r2SCAN+D4 predicts that ordered Zn₀.₅Cd₁.₅InPN₄ in P1, no. 1 (remark: doubtful: it includes the strain energy of another functional's geometry) has an alloy formation enthalpy from the Pmn21 parent compounds Zn₂InPN₄ and Cd₂InPN₄ of 13.41 meV atom⁻¹.
DFT (PBEsol) predicts that B2 RhMn has a N(E) within ~0.2 eV of EF of 0.763 states/eV per atom, a Fermi velocity averaged over the Fermi surface of 4.139 10⁵ m/s, a spin polarization near the Fermi level of 76.71 % and a highest spin moment of any atom of 3.428 μ_B. In experiments on RhMn (tetragonal CuAu (L1_0) type, P4/mmm), the ordered moment is 2.3 μB (for Mn, 77 K, neutron diffraction).
rVV10 gives ZrTeH₂ in R-3m, no. 166 a G_VRH of 25.73 GPa, an isotropic Young's modulus in the Voigt–Reuss–Hill (VRH) scheme of 65.82 GPa, an elastic stiffness c11 of 159.0 GPa, an elastic stiffness c12 of 41.70 GPa, an elastic stiffness c13 of 15.33 GPa and an elastic stiffness c33 of 54.04 GPa.
DFT (PBEsol) gives h-Al₂Ti a lowest zone-center optical phonon frequency (negative if imaginary) of 220.7 1/cm.
PBEsol+D3 gives BCl3 in P63/m (at 3 GPa) a lowest zone-center optical phonon frequency (negative if imaginary) of 73.81 1/cm.
SOGGA gives PbHgAg₂S₂Te₂ in Fmm2, no. 42 a formation energy of -0.03 eV atom⁻¹.
DFT (PBEsol) gives Mg3PtPd2 in P4/mmm (remark: doubtful) a N(E) within ~0.2 eV of EF of 0.219 states/eV per atom.
PET-OMat-S (machine-learned potential) predicts that Ca6ZrSe8 in Fm-3m (-1.2% biaxial strain in the (111) plane) has a mean atomic volume of 27.2 Å³/atom.
optB88-vdW predicts that As2SnSe5 in P1 has a calculated E_gap of 0.82 eV.
r2SCAN meta-GGA predicts that Al₅In₂P₃As₄ in R3m, no. 160 (uniaxial strain ∥ [0001]: -1.5%) has a lowest zone-center optical phonon frequency (negative if imaginary) of 38.00 1/cm, an orientationally averaged electronic relative permittivity εr,∞ of 8.412, a static refractive index n(0) averaged over directions of 2.900 and a refractive index difference ne − no of -0.011.
r2SCAN meta-GGA gives MoCo4 in I4/m a lowest zone-center optical phonon frequency (negative if imaginary) of 163.4 1/cm.
evGW@r2SCAN gives GaK₂H₅ in P4/mmm, no. 123 a calculated E_gap of 3.91 eV.
DFT-LDA gives ordered CdSn₀.₅Si₀.₅P₂ in I-4, no. 82 (remark: doubtful) an orientationally averaged electronic relative permittivity εr,∞ of 12.16 and a static refractive index n(0) averaged over directions of 3.487.
OFR2 predicts that Pt₂YMg in P4/mmm, no. 123 has a formation energy of -1.00 eV atom⁻¹.
DFT (PBEsol) predicts that InIrFeHf in F-43m, no. 216 has a bulk modulus B0 of 204 GPa.
DFT-LDA predicts that Cu₂CaSiS₄ in I-42m, no. 121 (remark: doubtful: it includes the strain energy of another functional's geometry) has a formation energy of -0.97 eV atom⁻¹.